Calculations on monoclinic Au₃P₁₁ [Cm, no. 8] with r²SCAN yield an elastic constant (C46) of -1.1 GPa.
With r2SCAN+U, we obtain for MgCoMnO4 [P2/m] an elastic constant (C46) of -13.9 GPa.
With r²SCAN, we obtain for Dy2OSeF2 [P63/m] an elastic constant (C11) of 164 GPa, an elastic constant (C12) of 59.6 GPa, an elastic constant (C13) of 64.2 GPa, an elastic constant (C33) of 215 GPa and an elastic constant (C44) of 56.3 GPa.
Calculations on tetragonal CaIrBN [P4/nmm, no. 129] with r²SCAN yield an elastic constant (C11) of 257 GPa, an elastic constant (C12) of 165 GPa, an elastic constant (C13) of 89.7 GPa, an elastic constant (C33) of 303 GPa, an elastic constant (C44) of 68.9 GPa and an elastic constant (C66) of 96.3 GPa.
With r2SCAN+rVV10, we obtain for triclinic C₁₆H₁₂MnN₂O₄ [P-1, no. 2] an elastic constant (C24) of 8.4 GPa, an elastic constant (C25) of -0.4 GPa, an elastic constant (C26) of 3.1 GPa, an elastic constant (C34) of 26.8 GPa, an elastic constant (C35) of -26.7 GPa and an elastic constant (C36) of -16.4 GPa.
With r2SCAN+rVV10, we obtain for triclinic C₁₄H₁₈Cl₂N₂O₂ [P-1, no. 2] an elastic constant (C45) of -2.9 GPa, an elastic constant (C46) of 3.8 GPa and an elastic constant (C56) of -1.3 GPa.
Calculations on orthorhombic Zr₃TaNi₂ [Fmm2, no. 42] with r²SCAN yield an elastic constant (C44) of 28.1 GPa, an elastic constant (C55) of 39.6 GPa and an elastic constant (C66) of 37.0 GPa.
With r²SCAN, we obtain for hexagonal Zr₃CoIr₂Al₃ [P-62m, no. 189] an elastic constant (C11) of 250 GPa, an elastic constant (C12) of 107 GPa, an elastic constant (C13) of 149 GPa, an elastic constant (C33) of 189 GPa and an elastic constant (C44) of 97.4 GPa.
Calculations on orthorhombic Ba₂PtAg [Amm2, no. 38] with r²SCAN yield an elastic constant (C44) of 14.7 GPa, an elastic constant (C55) of 19.1 GPa and an elastic constant (C66) of 19.3 GPa.
Calculations on tetragonal TaV₂Al [P4/mmm, no. 123] with r²SCAN yield an elastic constant (C11) of 285 GPa, an elastic constant (C12) of 39.3 GPa, an elastic constant (C13) of 110 GPa, an elastic constant (C33) of 222 GPa, an elastic constant (C44) of 128 GPa and an elastic constant (C66) of 68.6 GPa.
With r²SCAN, we obtain for monoclinic KVO₂(SeO₄)·3H₂O [P2₁, no. 4] an elastic constant (C11) of 125 GPa, an elastic constant (C12) of 11.3 GPa, an elastic constant (C13) of 23.7 GPa, an elastic constant (C22) of 38.3 GPa, an elastic constant (C23) of 18.3 GPa and an elastic constant (C33) of 41.2 GPa.
With r²SCAN, we obtain for triclinic Lu₄(Te₄O₁₀)(SO₄)₄ [P-1, no. 2] an elastic constant (C11) of 71.3 GPa, an elastic constant (C12) of 37.3 GPa, an elastic constant (C13) of -8.2 GPa, an elastic constant (C22) of 76.6 GPa, an elastic constant (C23) of 2.6 GPa and an elastic constant (C33) of 94.1 GPa.
With r²SCAN, we obtain for hexagonal LaVGe₃ [P6₃/mmc, no. 194] an elastic constant (C11) of 204 GPa, an elastic constant (C12) of 59.4 GPa, an elastic constant (C13) of 40.1 GPa, an elastic constant (C33) of 143 GPa and an elastic constant (C44) of 65.5 GPa.
With r²SCAN, we obtain for orthorhombic CrNiB₃ [Cmcm, no. 63] an elastic constant (C44) of 171 GPa, an elastic constant (C55) of 140 GPa and an elastic constant (C66) of 146 GPa.
Calculations on rhombohedral Sr₇CaIr₂O₁₂ [R32, no. 155] with r²SCAN yield an elastic constant (C11) of 164 GPa, an elastic constant (C12) of 81.1 GPa, an elastic constant (C13) of 67.8 GPa, an elastic constant (C33) of 232 GPa, an elastic constant (C44) of 63.4 GPa and an elastic constant (C14) of 5.3 GPa.
Calculations on Hf2Zr2C3 [C2/m] with r²SCAN yield an elastic constant (C11) of 360 GPa, an elastic constant (C12) of 85.7 GPa, an elastic constant (C13) of 99.5 GPa, an elastic constant (C22) of 404 GPa, an elastic constant (C23) of 84.3 GPa and an elastic constant (C33) of 360 GPa.
With r²SCAN, we obtain for rhombohedral Sr₃ErRhO₆ [R-3c, no. 167] an elastic constant (C11) of 192 GPa, an elastic constant (C12) of 77.4 GPa, an elastic constant (C13) of 69.8 GPa, an elastic constant (C33) of 273 GPa, an elastic constant (C44) of 69.7 GPa and an elastic constant (C14) of 10.9 GPa.
With r2SCAN+rVV10, we obtain for monoclinic C₁₂H₈CoN₄ [C2/c, no. 15] an elastic constant (C11) of 212 GPa, an elastic constant (C12) of 8.4 GPa, an elastic constant (C13) of 7.6 GPa, an elastic constant (C22) of 9.2 GPa, an elastic constant (C23) of 8.3 GPa and an elastic constant (C33) of 25.8 GPa.
With r²SCAN, we obtain for orthorhombic Ti₃Mo₃B₄ [Amm2, no. 38] an elastic constant (C11) of 487 GPa, an elastic constant (C12) of 134 GPa, an elastic constant (C13) of 133 GPa, an elastic constant (C22) of 487 GPa, an elastic constant (C23) of 143 GPa and an elastic constant (C33) of 488 GPa.
Calculations on ScAlO3 [P21/m] with r²SCAN yield an elastic constant (C46) of 22.0 GPa.
With r²SCAN, we obtain for tetragonal HfRuAl₅ [P4/mmm, no. 123] an elastic constant (C11) of 235 GPa, an elastic constant (C12) of 48.3 GPa, an elastic constant (C13) of 81.1 GPa, an elastic constant (C33) of 236 GPa, an elastic constant (C44) of 81.3 GPa and an elastic constant (C66) of 57.9 GPa.
Calculations on orthorhombic K₃AuGe₄ [Pmmn, no. 59] with r²SCAN yield an elastic constant (C44) of 9.0 GPa, an elastic constant (C55) of 4.1 GPa and an elastic constant (C66) of 9.9 GPa.
Calculations on monoclinic La₂FeGaO₆ [P2₁/c, no. 14] with r2SCAN+U yield an elastic constant (C11) of 318 GPa, an elastic constant (C12) of 120 GPa, an elastic constant (C13) of 143 GPa, an elastic constant (C22) of 264 GPa, an elastic constant (C23) of 112 GPa and an elastic constant (C33) of 276 GPa.
Calculations on orthorhombic TiPdPt₄ [Cmmm, no. 65] with r²SCAN yield an elastic constant (C44) of 93.3 GPa, an elastic constant (C55) of 136 GPa and an elastic constant (C66) of 113 GPa.
Calculations on monoclinic W₂CoP₃ [C2/m, no. 12] with r²SCAN yield an elastic constant (C46) of -28.8 GPa.
With r²SCAN, we obtain for monoclinic Cu₂Au₆Sn [C2/m, no. 12] an elastic constant (C46) of 3.0 GPa.
With r²SCAN, we obtain for monoclinic Ti₄Co₂In₅ [P2/m, no. 10] an elastic constant (C46) of 3.1 GPa.
With r²SCAN, we obtain for orthorhombic MgMn₂Se₃ [Immm, no. 71] an elastic constant (C44) of 41.4 GPa, an elastic constant (C55) of 43.3 GPa and an elastic constant (C66) of 41.8 GPa.
With r²SCAN, we obtain for triclinic Zr₆CuO [P-1, no. 2] an elastic constant (C11) of 208 GPa, an elastic constant (C12) of 78.6 GPa, an elastic constant (C13) of 69.7 GPa, an elastic constant (C22) of 194 GPa, an elastic constant (C23) of 69.3 GPa and an elastic constant (C33) of 206 GPa.
Calculations on WCoNi [Imm2] with r²SCAN yield an elastic constant (C11) of 308 GPa, an elastic constant (C12) of 298 GPa, an elastic constant (C13) of 172 GPa, an elastic constant (C22) of 313 GPa, an elastic constant (C23) of 194 GPa and an elastic constant (C33) of 457 GPa.
Calculations on monoclinic Ca₂ZnRuO₆ [C2/m, no. 12] with r²SCAN yield an elastic constant (C46) of 9.4 GPa.
Calculations on cubic MnInCr₄Se₈ [F-43m, no. 216] with r²SCAN yield an elastic constant (C11) of 85.6 GPa, an elastic constant (C12) of 60.2 GPa and an elastic constant (C44) of 34.4 GPa.